LAK on r2SCAN geometries predicts that a Zn atom (bonded to 4 O; 3.84 Å from the defect) (the lower in coupling of 2 such) at an O vacancy holding one H (charge -1; as H on metal; the missing O was bonded to 2 Ga and 1 Zn; nearest metals Ga at 1.8 Å, Zn at 2.0 Å, Ga at 2.4 Å, Zn at 2.5 Å and Zn at 3.1 Å) in amorphous oxide with a metal composition of In:Ga:Zn = 1:3:6 (remark: such values missed their lab check; a learned potential made the glass; it may ionize in a larger cell; metals trap two of the electrons, and in HSE06 such forms are almost never as stable as charge +1) has a ⁶⁷Zn NMR quadrupolar coupling parameter C_Q of -17.7 MHz.

rev-vdW-DF2 gives HCOOH on O-precovered Mo(110) (10.7 O/nm²) (slab area 1.12 × 10⁻¹⁴ cm² per cell) (remark: the layer rearranges into a lower form than its reference) a net adsorbate charge (Bader partitioning of the electron density) of 0.05 e, an adsorption-induced work function change of -0.81 eV and a highest harmonic wavenumber of the adsorbate of 3053 cm⁻¹.

r2SCAN+rVV10 gives w-AlN:B with B at 8.33% of cation sites, located in every other (0001) cation plane (unstressed, Al44B4N48 simulation cell, polarization switching of 48 f.u. along the lowest unconstrained path identified) a saddle-point volume per cation site of 20.33 Å³, a c/a ratio at the saddle point of 1.625 and a calculated energy band gap (at the transition state) of 4.52 eV.

r2SCAN predicts that an O atom (neighbours Ga at 1.86 Å (which has 4 O), Zn at 2.05 Å (4 O), In at 2.18 Å (6 O), In at 2.36 Å (6 O); 2.58 Å from the defect) at an O vacancy (charge 0; the missing O was bonded to 1 In, 2 Ga and 1 Zn; nearest metals In at 1.2 Å, Ga at 1.7 Å, Ga at 2.3 Å, Zn at 2.6 Å and In at 3.6 Å) in amorphous InGaZnO4 cooled from the melt at 270 K/ps (remark: such values missed their lab check; a learned potential made the glass) has a ¹⁷O quadrupolar coupling constant C_Q of 1.90 MHz and an asymmetry ηQ of the quadrupole coupling tensor of 0.53.

HSE06 on r2SCAN+rVV10 geometries predicts that Ti-alloyed polar Pca2₁ HfO2 with Ti on 6.25% of cation sites (epitaxial constraint: polar phase (111), biaxial strain +1%, orientation of lowest energy for this phase, 1 SQS, Hf30Ti2O64) (remark: not checked against measurements) has a highest occupied energy level vs. that of the ferroelectric Pca2_1 film, aligned on the anions of 0.00 eV and a CBM relative to the polar Pca21 film's CBM, anion-aligned of 0.00 eV.

r2SCAN + SOC + Boltzmann transport with a constant mean free path gives scandium ruthenium carbide (ScRu3C) in Pm-3m, cubic (r2SCAN-optimized geometry) (remark: the same calculation in r2SCAN missed its lab check) a 295 K Hall concentration (unsigned, from the mean Hall coefficient) of 3.02 ×10²² cm⁻³ and a ratio of Hall mobility to mean free path (in nm) at 295 K of 1.58 cm2/V·s.

r2SCAN+rVV10 on rescaled r2SCAN geometries predicts that a P_{i} center in rhodium metal (Rh) in Fm-3m, cubic (in equilibrium with PH3 and H2 at 1 bar each, compound phases excluded) (remark: not checked against measurements) has a log10 of the phosphorus solubility (atoms per host atom) at 100 °C of -8.3, a log10 of the phosphorus solubility (atoms per host atom) at 400 °C of -4.5 and a log10 of the phosphorus solubility (atoms per host atom) at 800 °C of -2.5.

transition-state theory with Eckart tunneling on r2SCAN-D4//ωB97X-D3(BJ) gives the gas-phase reaction Hf(CH3)2Cp2 + Si(NH2)4 → Hf(NHSi(NH2)3)(CH3)2Cp + CpH (second reactant: a molecular model of an amino group; surface modeled: silicon nitride) (remark: not checked against measurements; another of the model's groups binds in the highest saddle, which may lie too low) a common logarithm of the high-pressure limiting rate coefficient in cm³ molecule⁻¹ s⁻¹ at 100 °C of -26.4, a common logarithm of the high-pressure limiting rate coefficient in cm³ molecule⁻¹ s⁻¹ at 200 °C of -24.3, a common logarithm of the high-pressure limiting rate coefficient in cm³ molecule⁻¹ s⁻¹ at 300 °C of -22.9 and a common logarithm of the high-pressure limiting rate coefficient in cm³ molecule⁻¹ s⁻¹ at 400 °C of -21.9.